## Si (Fd3̄m, #227), Mo dopant on the Si lattice site at the Shockley partial with 90° between its line and Burgers vector, Burgers vector 1/6⟨112⟩, line along ⟨110⟩, glide plane (111), core structure: glide set, with the double-period reconstruction, one defect per 15.4 Å of line
HSE06 on r2SCAN geometries results
remark: the same calculation in r2SCAN missed its lab check
defect–dislocation interaction energy at EF = Eg/2 above the VBM, attraction counted as positive, charge -1 at the core and 0 in bulk: 0.81 eV
Eb to the dislocation (q = 0, Eb > 0 attractive): 0.68 eV
Eb to the dislocation (q = -1, Eb > 0 attractive): 1.36 eV

## GaN (P6₃mc, #186), Na_Ga at the perfect basal screw dislocation, Burgers vector 1/3⟨11-20⟩, line along ⟨11-20⟩, core structure: shuffle set, in the middle of a six-membered ring, one defect per 12.7 Å of line
HSE06 on r2SCAN geometries results
remark: the same calculation in r2SCAN missed its lab check in Si
Eb to the dislocation (Eb > 0 attractive), EF − E_VBM = 0.16 eV: 1.79 eV
Eb to the dislocation (Eb > 0 attractive), EF − E_VBM = 2.98 eV: 1.57 eV

## SiC (P63mc), interstitial Ni at the C core of the basal 90° Shockley partial, 4H polytype, Burgers vector 1/3⟨1-100⟩, line along ⟨11-20⟩, glide plane (0001), core structure: glide set, with the single-period reconstruction, one defect per 12.3 Å of line
HSE06 on r2SCAN geometries results
remark: the same calculation in r2SCAN missed its lab check in Si; the clean core has a lower form, which was corrected for
Eb to the dislocation (q = 0, Eb > 0 attractive): 2.00 eV

## GaP (F4̄3m, #216), Ga vacancy at the Ga-core Lomer dislocation, Burgers vector 1/2⟨110⟩, line along ⟨110⟩, glide plane (001), core structure: 5/7 ring, one defect per 15.4 Å of line
DFT (r2SCAN) results
remark: this method missed its lab check in Si; may be much too strong, as the cell's other dislocations add to the shear; includes the potential of a charged line, which depends on the cell; the crystal between the cell's cores is strongly sheared; a neighbour fills the vacancy at the core or in the bulk
defect–dislocation interaction energy at EF = Eg/2 above the VBM, attraction counted as positive, charge +1 at the core and -2 in bulk: 2.23 eV
Eb to the dislocation (q = +1, Eb > 0 attractive): 3.04 eV
Eb to the dislocation (q = -1, Eb > 0 attractive): 0.97 eV
Eb to the dislocation (q = -2, Eb > 0 attractive): 0.78 eV
Eb to the dislocation (q = -3, Eb > 0 attractive): 0.49 eV

## GaSb (F4̄3m, #216), substitutional Mg on the Ga site at the Sb-core 90° Shockley partial, Burgers vector 1/6⟨112⟩, line along ⟨110⟩, glide plane (111), core structure: glide set, with the double-period reconstruction, one defect per 17.3 Å of line
HSE06 on r2SCAN geometries results
remark: the same calculation in r2SCAN missed its lab check in Si; includes the potential of a charged line, which depends on the cell; an electronic state is unsure
Eb to the dislocation (q = -1, Eb > 0 attractive): 0.64 eV

## InP (F-43m), Si on P's site at the In core of the Lomer edge dislocation, Burgers vector 1/2⟨110⟩, line along ⟨110⟩, glide plane (001), core structure: 5/7 ring, one defect per 16.7 Å of line
HSE06 on r2SCAN geometries results
remark: the same calculation in r2SCAN missed its lab check in Si; the core shifts or is rebuilt, so it depends on the defects' spacing; includes the potential of a charged line, which depends on the cell; the crystal between the cell's cores is strongly sheared
Eb to the dislocation (Eb > 0 attractive), EF − E_VBM = 0.59 eV: 0.92 eV
Eb to the dislocation (Eb > 0 attractive), EF − E_VBM = 0.91 eV: 0.56 eV

## AlSb (F4̄3m, #216), substitutional Cd on the Al site at the Sb-core 30° Shockley partial, Burgers vector 1/6⟨112⟩, line along ⟨110⟩, glide plane (111), core structure: glide set, with its core atoms paired along the line, one defect per 17.5 Å of line
DFT (r2SCAN) results
remark: this method missed its lab check in Si; includes the potential of a charged line, which depends on the cell
Eb to the dislocation (Eb > 0 attractive), EF − E_VBM = 0.14 eV: 0.43 eV
Eb to the dislocation (Eb > 0 attractive), EF − E_VBM = 0.78 eV: 0.43 eV

## ZnS (F-43m), S on Zn's site at the Zn core of the 30° Shockley partial, Burgers vector 1/6⟨112⟩, line along ⟨110⟩, glide plane (111), core structure: glide set, unreconstructed, one defect per 15.2 Å of line
DFT (r2SCAN) results
remark: this method missed its lab check in Si; includes the potential of a charged line, which depends on the cell
Eb to the dislocation (Eb > 0 attractive), EF − E_VBM = 0.99 eV: 1.98 eV
Eb to the dislocation (Eb > 0 attractive), EF − E_VBM = 1.88 eV: 3.32 eV

## CdTe (F-43m), interstitial Na at the Te core of the Frank partial of interstitial type, Burgers vector 1/3⟨111⟩, line along ⟨110⟩, fault plane (111), lowest core structure found, one defect per 18.5 Å of line
DFT (r2SCAN) results
remark: this method missed its lab check in Si; the clean core has a lower form, which was corrected for; includes the potential of a charged line, which depends on the cell
Eb to the dislocation (q = +1, Eb > 0 attractive): 0.88 eV

## GaAs (F4̄3m, #216), Ge substituting for Ga at an undissociated screw dislocation, Burgers vector 1/2⟨110⟩, line along ⟨110⟩, core structure: glide set, reconstructed with a double period, one defect per 16.0 Å of line
HSE06 on r2SCAN geometries results
remark: the same calculation in r2SCAN missed its lab check in Si
Eb to the dislocation (Eb > 0 attractive), EF − E_VBM = 0.17 eV: 0.39 eV
Eb to the dislocation (Eb > 0 attractive), EF − E_VBM = 1.16 eV: 1.09 eV

## BP (F4̄3m, #216), interstitial Cu at the core of the 30° Shockley partial dislocation with P core atoms, Burgers vector 1/6⟨112⟩, line along ⟨110⟩, glide plane (111), core structure: glide set, with its core atoms paired along the line, one defect per 12.8 Å of line
dielectric-dependent r2SCAN hybrid on r2SCAN geometries results
remark: the same calculation in r2SCAN missed its lab check in Si; includes the potential of a charged line, which depends on the cell
defect–dislocation interaction energy at EF = Eg/2 above the VBM, attraction counted as positive, charge -1 at the core and +1 in bulk: 1.46 eV

## AlN (P6₃mc, #186), Al-site Co at an a-type TED, Burgers vector 1/3⟨11-20⟩, line along [0001], glide plane (1-100), core structure: 4 ring, one defect per 10.0 Å of line
DFT (r2SCAN) results
remark: this method missed its lab check in Si; the clean core has a lower form, which was corrected for
Eb to the dislocation (Eb > 0 attractive), EF − E_VBM = 0.56 eV: 1.50 eV
Eb to the dislocation (Eb > 0 attractive), EF − E_VBM = 3.09 eV: 1.32 eV

## Ge (Fd3̄m, #227), N substituting for Ge at an undissociated screw dislocation, Burgers vector 1/2⟨110⟩, line along ⟨110⟩, core structure: glide set, reconstructed with a double period, one defect per 16.1 Å of line
DFT (r2SCAN) results
remark: this method missed its lab check in Si
Eb to the dislocation (Eb > 0 attractive), EF − E_VBM = 0.05 eV: 1.38 eV
Eb to the dislocation (Eb > 0 attractive), EF − E_VBM = 0.15 eV: 1.54 eV

## W (Im-3m), Si on W's site at the ⟨100⟩ edge dislocation, Burgers vector ⟨100⟩, line along ⟨011⟩, glide plane (011), one defect per 8.9 Å of line
DFT (PBEsol) results
remark: the same calculation in r2SCAN missed its lab check
Eb to the dislocation, positive if attractive: 2.34 eV

## AlAs (F4̄3m, #216), sulfur on the arsenic sublattice at the As-core 90° Shockley partial dislocation, Burgers vector 1/6⟨112⟩, line along ⟨110⟩, glide plane (111), core structure: glide set, with the double-period reconstruction, one defect per 16.1 Å of line
dielectric-dependent r2SCAN hybrid on r2SCAN geometries results
remark: the same calculation in r2SCAN missed its lab check in Si; includes the potential of a charged line, which depends on the cell
defect–dislocation interaction energy at EF = Eg/2 above the VBM, attraction counted as positive, charge -1 at the core and +1 in bulk: 1.03 eV

## BAs (F-43m), Cd on B's site at the B core of the 90° Shockley partial, Burgers vector 1/6⟨112⟩, line along ⟨110⟩, glide plane (111), core structure: glide set, with the double-period reconstruction, one defect per 13.5 Å of line
HSE06 on r2SCAN geometries results
remark: the same calculation in r2SCAN missed its lab check in Si
Eb to the dislocation (Eb > 0 attractive), EF − E_VBM = 0.13 eV: 2.29 eV
Eb to the dislocation (Eb > 0 attractive), EF − E_VBM = 0.98 eV: 1.18 eV

## Pt (Fm3̄m, #225), H interstitial at the 60° 1/2⟨110⟩ dislocation, Burgers vector 1/2⟨110⟩, line along ⟨110⟩, glide plane (111), one defect per 8.3 Å of line
r2SCAN on PBEsol geometries results
remark: this method missed its lab check in other metals
Eb to the dislocation, positive if attractive: 0.63 eV